Calculated properties

When orthorhombic RuNiGe2 (space group Pmc2_1, no. 26) is calculated with MACE-MPA-0 (machine-learned potential) (remark: without LO-TO splitting), the highest Γ-point phonon frequency is 246 cm^-1.

We ran PW91 on monoclinic AgAl3(010) (space group C2/m, no. 12) (4.4 Å film) and found that its density of states within about 0.2 eV of the Fermi energy is 0.354 states/eV per atom.

We ran PBE0 on monoclinic ordered Mg0.25Cd0.75Se0.5Te0.5 (space group Pm, no. 6) and found that its theoretical widest DOS gap near the Fermi level EF is 2.236 eV and its theoretical ε(lowest unoccupied) − ε(highest occupied) is 2.236 eV.

When tetragonal Cu2ZnPbS4(100) (space group I-4, no. 82) (11.1 Å film) is calculated with PBE, the density of states within about 0.2 eV of the Fermi energy is 0.514 states/eV per atom.

When NbSSe (space group R3m) is calculated with LDA (remark: doubtful: it includes the strain energy of another functional's geometry), the ΔEf is -1.08 eV/atom.

We ran PBE on hexagonal GaVC2(10-10) (space group P6_3mc, no. 186) (5.7 Å film) and found that its average nearest-neighbour interatomic distance is 1.899 Å, its slab thickness between the outermost nuclei is 4.887 Å and its shortest interatomic distance is 1.807 Å.

When a neutral oxygen vacancy (site 2 of 3) in orthorhombic ordered Ge0.25Si0.75O2 (space group Immm, no. 71) (36-atom cell, from the pure elements) is calculated with revPBE+D3(BJ) (remark: doubtful: it includes the strain energy of another functional's geometry), the formation energy E_f is 6.53 eV.

We ran PBE+D3 on β-Ge3N4 (space group P6_3/m, no. 176) and found that its theoretical Eg (direct) is 1.755 eV.

When rhombohedral ordered Cd0.5Hg0.5S0.5Se0.5(11-20) (space group R3m, no. 160) (6.3 Å film) is calculated with PET-OMat-S (machine-learned potential), the surface energy γ is 0.24 J/m2.

We ran PET-MAD-S 1.6 (machine-learned potential) on a neutral native carbon interstitial in rhombohedral ZrNbC2 (space group R-3m, no. 166) (28-atom cell, from the pure elements) and found that its formation energy E_f is 4.15 eV.

When hexagonal NbSi2 is calculated with r2SCAN, the ΔEf is -0.53 eV/atom. In the lab, it shows a formation enthalpy of -32.1 kcal/mol (298 K).

When the (10-10) surface of TaNbC2 (space group R-3m) (5.4 Å film) is calculated with r2SCAN, the density of states within about 0.2 eV of the Fermi energy is 0.324 states/eV per atom.

We ran PBEsol on substitutional manganese on the gallium site (site 1 of 4) in trigonal InGa2N3 (space group P3m1, no. 156) (1 in 12) (remark: doubtful: the moment doesn't fit the electron count, so bands are partly filled on this k-mesh) and found that its total spin moment per cell is 3.87 Bohr magnetons and its largest on-site spin moment is 3.387 Bohr magnetons.

We ran PBEsol on an atomically thin sheet of ZrSe2 and found that its lattice parameter a is 3.741 Å, its length of lattice vector b is 6.477 Å, its average nearest-neighbour interatomic distance is 2.676 Å, its distance between the outermost atomic planes is 3.161 Å and its average distance d_avg from Se to the 3 nearest atoms is 2.676 Å.

When a sheet of Hf2SSe2Te (space group Cm) (1 layer) is calculated with PBE+D3(BJ), the ΔEf is -1.18 eV/atom.

We ran PET-OMat-S (machine-learned potential) on monoclinic Fe4Ni (space group C2/m, no. 12) and found that its bulk modulus is 156 GPa. In the lab, Fe0.8Ni0.2 (alloy, ε (hcp), P63/mmc) shows a bulk modulus of 171.8 GPa (high-pressure phase, extrapolated to zero pressure, diamond-anvil XRD).

We ran PBEsol on a neutral Ga vacancy in Zr2GaBiTe2 (space group P-4m2) (24-atom cell) (remark: doubtful) and found that its density of states within about 0.4 eV of the Fermi energy is 0.375 states/eV per atom.

We ran PBE on a (111)-oriented film of Ni3Fe (about 10 Å thick, with Pt for the outermost Ni) and found that its average nearest-neighbour interatomic distance is 2.495 Å, its distance between the outermost atomic planes is 8.543 Å and its substituent–host nearest-neighbor distance in the film is 2.506 Å.

When substitutional copper on the gallium site in rhombohedral Li3Ga2 (space group R-3m, no. 166) (1 in 14) is calculated with PBEsol, the lattice parameter a is 4.340 Å, the lattice parameter c is 13.70 Å, the ⟨dNN⟩ (dopant site, 14-fold coordination) is 2.825 Å and the ΔV/V (per-atom volumes) is -0.648 %.

When zinc-blende TaC(110) (10.1 Å film) is calculated with LDA, the electron work function is 4.31 eV. When TaC (Fm-3m) is measured, the work function is 3.93 eV (298 K).

We ran LDA on orthorhombic LiInOTe (space group Pmm2, no. 25) and found that its lattice parameter a is 3.719 Å, its length of lattice vector b is 4.059 Å and its lattice parameter c is 5.306 Å.

We ran PBEsol on the (11-20) surface of CsNbF6 (space group R-3) (4.0 Å film) and found that its theoretical E_gap is 5.70 eV.

When trigonal MoAlSi(0001) (space group P3_212, no. 153) (4.4 Å film) is calculated with LDA (remark: doubtful), the density of states within about 0.2 eV of the Fermi energy is 0.309 states/eV per atom.

We ran PBEsol on HfTaC2 (space group P4/mmm) and found that its lattice parameter a is 3.196 Å and its lattice parameter c is 4.508 Å.

We ran PBEsol on the (001) surface of C49 TiSi2 (space group Cmcm) (8.9 Å film) and found that its electron work function is 4.57 eV. When TiSi2 (Fddd) is measured, the work function is 3.95 eV.

We ran HSE06@PBE on the (001) surface of MgSiO3 (space group Pnma) (9.7 Å film) and found that its theoretical E_gap is 5.19 eV. In experiments on bulk MgSiO3 (enstatite, Pbca), the band gap is 8.8 eV (300 K, normal-incidence specular reflectance).

We ran r²SCAN+D3(BJ) on Ga8Te4Se3S (space group P3m1) and found that its lattice parameter a is 3.900 Å and its lattice parameter c is 32.73 Å.

We ran optB88-vdW on an atomically thin sheet of monoclinic BiSbSe3 (space group Cm, no. 8) (2 layers) (remark: doubtful) and found that its conduction band minimum below the vacuum level is 5.32 eV.

We ran EAM (force field) on monoclinic Co5Cu (space group Cm, no. 8) and found that its volume per atom is 11.2 A^3/atom.

When orthorhombic TaVP2(010) (space group Imm2, no. 44) (6.6 Å film) is calculated with PBE, the surface energy γ is 2.61 J/m2.

When a neutral mercury-on-tin antisite defect in tetragonal Mg6HgSn (space group P4/mmm, no. 123) (32-atom cell, from the pure elements) is calculated with PBE (remark: doubtful), the formation energy E_f is -0.01 eV.

We ran HSE06@PBE on an atomically thin sheet of rhombohedral ordered In0.5Ga0.5Se (space group R3m, no. 160) (3 layers) (remark: doubtful) and found that its E_vac − E_VBM is 5.94 eV.